First-principles data

transition-state theory on r²SCAN+rVV10 run on Si(100)-(2×1), with one H on each dimer atom, reaction Si-H* + Zr(NMe2)4 → Si-NMe2* + ZrH(NMe2)3 (ligand's swap with surface hydrogen), 1.18 nm² cell (remark: not checked against measurements; the products lie above the transition state) finished: log10 k for the surface reaction of the adsorbed reactant (k in s⁻¹, 100 °C) = 3.4, log10 k for the surface reaction of the adsorbed reactant (k in s⁻¹, 200 °C) = 5.3, log10 k for the surface reaction of the adsorbed reactant (k in s⁻¹, 300 °C) = 6.5, log10 k for the surface reaction of the adsorbed reactant (k in s⁻¹, 400 °C) = 7.3
transition-state theory on HSE06-D3(BJ)//r²SCAN+rVV10 with a ωB97M-V cluster correction run on SiO2(101) (α-cristobalite, 4.9 single silanols/nm²), reaction O-SiH(OH)2* + H2O → O-Si(OH)3* + H2 (co-reactant's ligand exchange; following O-H* + SiH(NMe2)3 → O-SiH(NMe2)2* + HNMe2 and then O-SiH(NMe2)2* + H2O → O-SiH(NMe2)(OH)* + HNMe2 and then O-SiH(NMe2)(OH)* + H2O → O-SiH(OH)2* + HNMe2; the grafted Si is bonded to one O of the surface), in-plane supercell area of 1.63 nm² (remark: r2SCAN+rVV10 missed its lab check on barriers; a higher saddle may lie on the way) finished: log10 k for the surface reaction of the adsorbed reactant (k in s⁻¹, 300 °C) = -3.8, log10 k for the surface reaction of the adsorbed reactant (k in s⁻¹, 400 °C) = -1.4
transition-state theory on RPBE//r²SCAN+rVV10 run on hydroxylated monoclinic HfO2(-111), with 2.3 terminal OH and 2.3 bridging OH per nm², reaction OH* + MeOH → OMe* + H2O (surface group's replacement), 1.31 nm² cell (remark: not checked against measurements; the barrier may be largely the molecule's release from another site; the products lie above the transition state) finished: log10 k for the surface reaction of the adsorbed reactant (k in s⁻¹, 100 °C) = 7.1, log10 k for the surface reaction of the adsorbed reactant (k in s⁻¹, 200 °C) = 8.2, log10 k for the surface reaction of the adsorbed reactant (k in s⁻¹, 300 °C) = 9.0, log10 k for the surface reaction of the adsorbed reactant (k in s⁻¹, 400 °C) = 9.6
transition-state theory on r²SCAN+rVV10 run on NH2/NH-terminated β-Si3N4(0001) (6.0 NH2 nm⁻², 6.0 NH nm⁻²), reaction N-H* + VO(OiPr)3 → N-VO(OiPr)2* + iPrOH (first ligand exchange), A = 1.50 nm² per surface cell (remark: this method missed its lab check on barriers) finished: log10 k (s⁻¹) for barrier crossing from the adsorbed state, 100 °C = -0.2, log10 k (s⁻¹) for barrier crossing from the adsorbed state, 200 °C = 2.5, log10 k (s⁻¹) for barrier crossing from the adsorbed state, 300 °C = 4.2, log10 k (s⁻¹) for barrier crossing from the adsorbed state, 400 °C = 5.4